First-principles data

With PET-MAD-S 1.6 (machine-learned potential), we obtain for Lu2Si2O7 in C2/m (-3% biaxial strain in the (100) plane) an energy difference ΔE with respect to the unstrained lattice of 14.62 meV/atom and a direction-averaged in-plane stress σ_ip (positive for tension) of -6.453 GPa.
With mBEEF, we obtain for orthorhombic lead titanium tin oxide PbTi2SnO6 in #38 (+2.4% biaxial strain in the (001) plane) (remark: doubtful: it relaxed to a cell whose proportions differ from the given one's by over 8%) an energy difference ΔE with respect to the unstrained lattice of 9.527 meV/atom and a direction-averaged in-plane stress σ_ip (positive for tension) of 4.326 GPa.
With r2SCAN, we obtain for tetragonal B2NAs in #115 (+1.6% uniaxial strain along [001], other dimensions held) an energy difference ΔE with respect to the unstrained lattice of 3.323 meV/atom and an applied uniaxial stress (σ > 0 for tension) of 7.230 GPa.
With PET-OMat-S (machine-learned potential), we obtain for CsRbCaCl4 in I4mm (-1.2% biaxial strain in the (001) plane) an energy difference ΔE with respect to the unstrained lattice of 1.335 meV/atom and a direction-averaged in-plane stress σ_ip (positive for tension) of -0.514 GPa.
Calculations on orthorhombic Ga4PAsSb2 in #25 (-1.5% uniaxial strain along [010]) with SevenNet-0+D3(BJ) (machine-learned potential) yield an energy difference ΔE with respect to the unstrained lattice of 0.924 meV/atom and an applied uniaxial stress (σ > 0 for tension) of -0.821 GPa.
Calculations on tetragonal CaPdAl6 intermetallic in #123 (-0.8% biaxial strain in the (001) plane) with MACE-MPA-0 (machine-learned potential) yield an energy difference ΔE with respect to the unstrained lattice of 0.782 meV/atom and a direction-averaged in-plane stress σ_ip (positive for tension) of -0.809 GPa.
With r2SCAN, we obtain for tetragonal tin silicide SnSi5 in #119 (-1.5% uniaxial strain along [001]) an energy difference ΔE with respect to the unstrained lattice of 1.785 meV/atom and an applied uniaxial stress (σ > 0 for tension) of -1.688 GPa.
Calculations on orthorhombic Si7C in #25 (-1.6% uniaxial strain along [100]) with r2SCAN yield an energy difference ΔE with respect to the unstrained lattice of 2.381 meV/atom and an applied uniaxial stress (σ > 0 for tension) of -2.858 GPa.
With HISS, we obtain for Hg2SeTe in R3m (+4.5% biaxial strain in the (11-20) plane) an energy difference ΔE with respect to the unstrained lattice of 33.01 meV/atom and a direction-averaged in-plane stress σ_ip (positive for tension) of 3.560 GPa.
With r2SCAN-L, we obtain for zincblende CdS (-1% biaxial strain in the (110) plane) an energy difference ΔE with respect to the unstrained lattice of 1.479 meV/atom and a direction-averaged in-plane stress σ_ip (positive for tension) of -0.815 GPa.
With r2SCAN, we obtain for L21 AlFe2Nb (+2% biaxial strain in the (110) plane) an energy difference ΔE with respect to the unstrained lattice of 13.74 meV/atom and a direction-averaged in-plane stress σ_ip (positive for tension) of 8.611 GPa.
With PBEsol, we obtain for MgZn3Te4 in P-43m (+1.5% biaxial strain in the (110) plane) an energy difference ΔE with respect to the unstrained lattice of 3.349 meV/atom and a direction-averaged in-plane stress σ_ip (positive for tension) of 1.216 GPa.
Calculations on monoclinic barium lanthanum niobium oxide Ba2LaNbO6 in #12 (+1% uniaxial strain along [010]) with r2SCAN yield an energy difference ΔE with respect to the unstrained lattice of 0.702 meV/atom and an applied uniaxial stress (σ > 0 for tension) of 1.385 GPa.
Calculations on PdAl in P213 (+2% biaxial strain in the (001) plane, other dimensions held) with PET-MAD-S 1.6 (machine-learned potential) yield an energy difference ΔE with respect to the unstrained lattice of 10.75 meV/atom and a direction-averaged in-plane stress σ_ip (positive for tension) of 5.728 GPa.
With Hartree-Fock, we obtain for monoclinic NbTaAsP in #7 (+1% biaxial strain in the (010) plane) an energy difference ΔE with respect to the unstrained lattice of 4.474 meV/atom and a direction-averaged in-plane stress σ_ip (positive for tension) of 4.117 GPa.
With AM05, we obtain for tetragonal SiS2 (+1.5% uniaxial strain along [110]) an energy difference ΔE with respect to the unstrained lattice of 0.395 meV/atom and an applied uniaxial stress (σ > 0 for tension) of 0.380 GPa.
Calculations on trigonal GeSi10C in #156 (+1.5% biaxial strain in the (11-20) plane) with SG4 yield an energy difference ΔE with respect to the unstrained lattice of 5.297 meV/atom and a direction-averaged in-plane stress σ_ip (positive for tension) of 3.024 GPa.
With r2SCAN, we obtain for rocksalt PbTe (+3.6% uniaxial strain along [111], other dimensions held) an energy difference ΔE with respect to the unstrained lattice of 8.523 meV/atom and an applied uniaxial stress (σ > 0 for tension) of 2.140 GPa.
With r2SCAN, we obtain for trigonal magnesium zinc oxide MgZn3O4 in #156 (+2.25% uniaxial strain along [0001], other dimensions held) an energy difference ΔE with respect to the unstrained lattice of 3.842 meV/atom and an applied uniaxial stress (σ > 0 for tension) of 4.651 GPa.
Calculations on gahnite (Al2ZnO4) (-2.25% uniaxial strain along [110]) with mBEEF yield an energy difference ΔE with respect to the unstrained lattice of 4.699 meV/atom and an applied uniaxial stress (σ > 0 for tension) of -6.838 GPa.
Calculations on tetragonal CuLiAuPSe4 in #82 (+1% uniaxial strain along [001]) with PET-MAD-S 1.6 (machine-learned potential) yield an energy difference ΔE with respect to the unstrained lattice of 0.225 meV/atom and an applied uniaxial stress (σ > 0 for tension) of 0.327 GPa.
With WC, we obtain for moissanite-6H (SiC) (+2.4% biaxial strain in the (0001) plane) an energy difference ΔE with respect to the unstrained lattice of 20.83 meV/atom and a direction-averaged in-plane stress σ_ip (positive for tension) of 12.92 GPa.
With WC, we obtain for HgTe in F-43m (+2.4% biaxial strain in the (001) plane) an energy difference ΔE with respect to the unstrained lattice of 4.617 meV/atom and a direction-averaged in-plane stress σ_ip (positive for tension) of 0.882 GPa.
With PBEsol, we obtain for Ga2MoWO8F2 in P-4m2 (+1.6% uniaxial strain along [100]) an energy difference ΔE with respect to the unstrained lattice of 1.860 meV/atom and an applied uniaxial stress (σ > 0 for tension) of 2.839 GPa.
With rVV10, we obtain for trigonal InSiS3 in #162 (+1% biaxial strain in the (0001) plane) an energy difference ΔE with respect to the unstrained lattice of 1.887 meV/atom and a direction-averaged in-plane stress σ_ip (positive for tension) of 1.373 GPa.
With r2SCAN, we obtain for triclinic Cu2TlCsBr3Cl in #1 (-2.4% biaxial strain in the (001) plane) an energy difference ΔE with respect to the unstrained lattice of 2.380 meV/atom and a direction-averaged in-plane stress σ_ip (positive for tension) of -0.490 GPa.
With PBEsol, we obtain for MgO in Fm-3m (+1% uniaxial strain along [001]) an energy difference ΔE with respect to the unstrained lattice of 0.681 meV/atom and an applied uniaxial stress (σ > 0 for tension) of 2.343 GPa.
With PBEsol, we obtain for rock-salt BaTe in Fm-3m (+1.5% biaxial strain in the (001) plane) an energy difference ΔE with respect to the unstrained lattice of 4.271 meV/atom and a direction-averaged in-plane stress σ_ip (positive for tension) of 1.156 GPa.
Calculations on Hf2SnS2Se4 in P3m1 (+3% biaxial strain in the (0001) plane) with optB88-vdW yield an energy difference ΔE with respect to the unstrained lattice of 18.71 meV/atom and a direction-averaged in-plane stress σ_ip (positive for tension) of 3.833 GPa.
With BLYP+D3, we obtain for rocksalt CaO (-2% biaxial strain in the (110) plane) an energy difference ΔE with respect to the unstrained lattice of 8.824 meV/atom and a direction-averaged in-plane stress σ_ip (positive for tension) of -5.273 GPa.
With GFN1-xTB (tight binding), we obtain for SnGe6Si in I-4 (+2% biaxial strain in the (001) plane) an energy difference ΔE with respect to the unstrained lattice of 6.002 meV/atom and a direction-averaged in-plane stress σ_ip (positive for tension) of 1.917 GPa.
With PET-MAD-S 1.6+D3(BJ) (machine-learned potential), we obtain for orthorhombic AlB2N3 in #44 (+2% biaxial strain in the (010) plane, other dimensions held) an energy difference ΔE with respect to the unstrained lattice of 13.64 meV/atom and a direction-averaged in-plane stress σ_ip (positive for tension) of 14.38 GPa.